Calculated properties

r²SCAN gives WNi6Rh2 in C2/m a main component V_zz of the EFG tensor at W of 7.65 ×10²¹ V/m², an EFG asymmetry (W) of 0.01, a main component V_zz of the EFG tensor at Rh of -3.45 ×10²¹ V/m² and an EFG asymmetry (Rh) of 0.16.
r²SCAN predicts that BaLaGaO4 in P2_12_12_1 has a main component V_zz of the EFG tensor at Ba of -11.5 ×10²¹ V/m², an EFG asymmetry (Ba) of 0.86, an absolute value of eQV_zz/h at the barium nucleus of 65.7 MHz, a highest nuclear quadrupole resonance frequency of barium of 36.7 MHz, a main component V_zz of the EFG tensor at La of 9.03 ×10²¹ V/m² and an EFG asymmetry (La) of 0.70.
r²SCAN gives DyVB4 in Pbam a main component V_zz of the EFG tensor at V of 5.56 ×10²¹ V/m², an EFG asymmetry (V) of 0.89, an absolute value of eQV_zz/h at the vanadium nucleus of 7.00 MHz and a highest nuclear quadrupole resonance frequency of vanadium of 1.37 MHz.
r²SCAN predicts that Y3MgNi8 in R3m has a main component V_zz of the EFG tensor at Mg of -0.07 ×10²¹ V/m², an EFG asymmetry (Mg) of 0.00, an absolute value of eQV_zz/h at the magnesium nucleus of 0.329 MHz and a highest nuclear quadrupole resonance frequency of magnesium of 0.099 MHz.
r²SCAN predicts that Ca2Ni6BP in R-3m has a main component V_zz of the EFG tensor at P of -3.90 ×10²¹ V/m² and an EFG asymmetry (P) of 0.00.
r2SCAN+rVV10 predicts that C10H16CaCuO10 in P-1 has a main component V_zz of the EFG tensor at Ca of -2.15 ×10²¹ V/m², an EFG asymmetry (Ca) of 0.22, an absolute value of eQV_zz/h at the calcium nucleus of 2.13 MHz, a highest nuclear quadrupole resonance frequency of calcium of 0.453 MHz, a main component V_zz of the EFG tensor at Cu of -4.42 ×10²¹ V/m² and an EFG asymmetry (Cu) of 0.28.
r²SCAN predicts that ordered ScHf0.25Zr0.75N2 in R-3m has a main component V_zz of the EFG tensor at Hf of -1.35 ×10²¹ V/m², an EFG asymmetry (Hf) of 0.00, an absolute value of eQV_zz/h at the hafnium nucleus of 110 MHz, a highest nuclear quadrupole resonance frequency of hafnium of 23.6 MHz, a main component V_zz of the EFG tensor at Zr of 0.44 ×10²¹ V/m² and an EFG asymmetry (Zr) of 0.95.
r2SCAN+U predicts that NiGeO3 in Pmma has a main component V_zz of the EFG tensor at Ni of 14.8 ×10²¹ V/m², an EFG asymmetry (Ni) of 0.08, an absolute value of eQV_zz/h at the nickel nucleus of 57.9 MHz, a highest nuclear quadrupole resonance frequency of nickel of 29.0 MHz, a main component V_zz of the EFG tensor at Ge of -6.52 ×10²¹ V/m² and an EFG asymmetry (Ge) of 0.77.
r2SCAN+rVV10 gives Tl5AsTe in P2_1/m a main component V_zz of the EFG tensor at As of -1.57 ×10²¹ V/m², an EFG asymmetry (As) of 0.62, an absolute value of eQV_zz/h at the arsenic nucleus of 11.8 MHz, a highest nuclear quadrupole resonance frequency of arsenic of 6.26 MHz, a main component V_zz of the EFG tensor at Te of -6.60 ×10²¹ V/m² and an EFG asymmetry (Te) of 0.29.
r2SCAN+rVV10 gives BaLaAgS3 in Pnma a main component V_zz of the EFG tensor at La of 3.83 ×10²¹ V/m², an EFG asymmetry (La) of 0.14, an absolute value of eQV_zz/h at the lanthanum nucleus of 19.1 MHz and a highest nuclear quadrupole resonance frequency of lanthanum of 4.08 MHz.
r²SCAN predicts that SrCu9Ga4 in I4/mcm has a main component V_zz of the EFG tensor at Ga of -4.31 ×10²¹ V/m², an EFG asymmetry (Ga) of 0.11, an absolute value of eQV_zz/h at the gallium nucleus of 17.8 MHz and a highest nuclear quadrupole resonance frequency of gallium of 8.93 MHz.
r²SCAN predicts that Li2CrO4·2H2O in P212121 has a main component V_zz of the EFG tensor at Cr of -0.74 ×10²¹ V/m², an EFG asymmetry (Cr) of 0.88, an absolute value of eQV_zz/h at the chromium nucleus of 2.68 MHz and a highest nuclear quadrupole resonance frequency of chromium of 1.51 MHz.
r²SCAN gives HfP2S6 in P4_2/m a main component V_zz of the EFG tensor at Hf of 20.3 ×10²¹ V/m², an EFG asymmetry (Hf) of 0.00, an absolute value of eQV_zz/h at the hafnium nucleus of 1651 MHz, a highest nuclear quadrupole resonance frequency of hafnium of 354 MHz, a main component V_zz of the EFG tensor at P of 1.15 ×10²¹ V/m² and an EFG asymmetry (P) of 0.21.
r²SCAN gives PtGaO4 in I4_1md a main component V_zz of the EFG tensor at Ga of 3.82 ×10²¹ V/m², an EFG asymmetry (Ga) of 0.37, an absolute value of eQV_zz/h at the gallium nucleus of 15.8 MHz and a highest nuclear quadrupole resonance frequency of gallium of 8.07 MHz.
r²SCAN predicts that Li4ScNp3S8 in R-3m has a main component V_zz of the EFG tensor at Sc of -0.01 ×10²¹ V/m².
r²SCAN predicts that Ca3Si in Pnma has a main component V_zz of the EFG tensor at Si of -1.41 ×10²¹ V/m² and an EFG asymmetry (Si) of 0.65.
r²SCAN gives Sr2NiRh3 in R-3m a main component V_zz of the EFG tensor at Sr of -0.53 ×10²¹ V/m², an EFG asymmetry (Sr) of 0.22, an absolute value of eQV_zz/h at the strontium nucleus of 3.89 MHz, a highest nuclear quadrupole resonance frequency of strontium of 0.646 MHz, a main component V_zz of the EFG tensor at Ni of -1.56 ×10²¹ V/m² and an EFG asymmetry (Ni) of 0.11.
r²SCAN gives LiPt2CdGa2 in P-3m1 a main component V_zz of the EFG tensor at Li of 0.01 ×10²¹ V/m², a main component V_zz of the EFG tensor at Cd of 1.99 ×10²¹ V/m², an EFG asymmetry (Cd) of 0.00, a main component V_zz of the EFG tensor at Ga of 4.90 ×10²¹ V/m², an EFG asymmetry (Ga) of 0.00 and an absolute value of eQV_zz/h at the gallium nucleus of 20.3 MHz.
r²SCAN gives NdCuAl3 in I4mm a main component V_zz of the EFG tensor at Cu of 0.82 ×10²¹ V/m², an EFG asymmetry (Cu) of 0.00, an absolute value of eQV_zz/h at the copper nucleus of 4.34 MHz and a highest nuclear quadrupole resonance frequency of copper of 2.17 MHz.
r²SCAN predicts that KAlAs2O7 in P-1 has a main component V_zz of the EFG tensor at Al of 0.78 ×10²¹ V/m², an EFG asymmetry (Al) of 0.21, an absolute value of eQV_zz/h at the aluminum nucleus of 2.75 MHz and a highest nuclear quadrupole resonance frequency of aluminum of 0.818 MHz.
r²SCAN gives La3Pd2PtIn3 in P-62m a main component V_zz of the EFG tensor at La of 5.70 ×10²¹ V/m², an EFG asymmetry (La) of 0.01, an absolute value of eQV_zz/h at the lanthanum nucleus of 28.4 MHz, a highest nuclear quadrupole resonance frequency of lanthanum of 6.09 MHz, a main component V_zz of the EFG tensor at Pd of 16.1 ×10²¹ V/m² and an EFG asymmetry (Pd) of 0.00.
r²SCAN predicts that YAu8Zn2 in C2/m has a main component V_zz of the EFG tensor at Y of -2.15 ×10²¹ V/m², an EFG asymmetry (Y) of 0.21, a main component V_zz of the EFG tensor at Zn of 2.26 ×10²¹ V/m², an EFG asymmetry (Zn) of 0.17, an absolute value of eQV_zz/h at the zinc nucleus of 6.66 MHz and a highest nuclear quadrupole resonance frequency of zinc of 1.99 MHz.
r²SCAN predicts that TiTaRh2 in P4/mmm has a main component V_zz of the EFG tensor at Ti of 1.40 ×10²¹ V/m², an EFG asymmetry (Ti) of 0.00, an absolute value of eQV_zz/h at the titanium nucleus of 8.38 MHz, a highest nuclear quadrupole resonance frequency of titanium of 1.80 MHz, a main component V_zz of the EFG tensor at Ta of -4.44 ×10²¹ V/m² and an EFG asymmetry (Ta) of 0.00.
r2SCAN+rVV10 gives CaCuBi in P6_3/mmc a main component V_zz of the EFG tensor at Ca of 0.02 ×10²¹ V/m², a main component V_zz of the EFG tensor at Cu of 5.64 ×10²¹ V/m², an EFG asymmetry (Cu) of 0.00, an absolute value of eQV_zz/h at the copper nucleus of 30.0 MHz, a highest nuclear quadrupole resonance frequency of copper of 15.0 MHz and a main component V_zz of the EFG tensor at Bi of -14.4 ×10²¹ V/m².
r²SCAN predicts that Y3IrAl3SnSi in P-6 has a main component V_zz of the EFG tensor at Y of 2.70 ×10²¹ V/m², an EFG asymmetry (Y) of 0.27, a main component V_zz of the EFG tensor at Al of -2.97 ×10²¹ V/m², an EFG asymmetry (Al) of 0.34, an absolute value of eQV_zz/h at the aluminum nucleus of 10.5 MHz and a highest nuclear quadrupole resonance frequency of aluminum of 3.09 MHz.
r²SCAN gives La2Pd2Cu15 in R-3m a main component V_zz of the EFG tensor at La of 2.12 ×10²¹ V/m², an EFG asymmetry (La) of 0.00, an absolute value of eQV_zz/h at the lanthanum nucleus of 10.6 MHz, a highest nuclear quadrupole resonance frequency of lanthanum of 2.27 MHz, a main component V_zz of the EFG tensor at Pd of 8.18 ×10²¹ V/m² and an EFG asymmetry (Pd) of 0.00.
r²SCAN predicts that Sr2CrPt3As4 in P-4m2 has a main component V_zz of the EFG tensor at Sr of 1.04 ×10²¹ V/m², an EFG asymmetry (Sr) of 0.42, an absolute value of eQV_zz/h at the strontium nucleus of 7.68 MHz, a highest nuclear quadrupole resonance frequency of strontium of 1.26 MHz, a main component V_zz of the EFG tensor at Cr of -1.42 ×10²¹ V/m² and an EFG asymmetry (Cr) of 0.94.
r²SCAN predicts that K2SrP4O12 in I-4 has a main component V_zz of the EFG tensor at K of -2.16 ×10²¹ V/m², an EFG asymmetry (K) of 0.16, an absolute value of eQV_zz/h at the potassium nucleus of 3.15 MHz, a highest nuclear quadrupole resonance frequency of potassium of 1.58 MHz, a main component V_zz of the EFG tensor at Sr of 0.28 ×10²¹ V/m² and an EFG asymmetry (Sr) of 0.00.
r²SCAN predicts that Sc2Rh3Ir3B4 in P2/m has a main component V_zz of the EFG tensor at Sc of -0.43 ×10²¹ V/m², an EFG asymmetry (Sc) of 0.24, an absolute value of eQV_zz/h at the scandium nucleus of 2.27 MHz and a highest nuclear quadrupole resonance frequency of scandium of 0.484 MHz.
r²SCAN predicts that RbAg2Hg2F7 in Immm has a main component V_zz of the EFG tensor at Rb of 3.53 ×10²¹ V/m², an EFG asymmetry (Rb) of 0.45, an absolute value of eQV_zz/h at the rubidium nucleus of 11.4 MHz, a highest nuclear quadrupole resonance frequency of rubidium of 5.88 MHz, a main component V_zz of the EFG tensor at Ag of 2.46 ×10²¹ V/m² and an EFG asymmetry (Ag) of 0.59.
r²SCAN predicts that Cu8Zn3Si in P1 has a main component V_zz of the EFG tensor at Si of 0.56 ×10²¹ V/m² and an EFG asymmetry (Si) of 0.67.
r2SCAN+U predicts that CaMn2O6 in C2/m has a main component V_zz of the EFG tensor at Ca of -3.34 ×10²¹ V/m², an EFG asymmetry (Ca) of 0.05, an absolute value of eQV_zz/h at the calcium nucleus of 3.29 MHz, a highest nuclear quadrupole resonance frequency of calcium of 0.705 MHz, a main component V_zz of the EFG tensor at Mn of -2.59 ×10²¹ V/m² and an EFG asymmetry (Mn) of 0.26.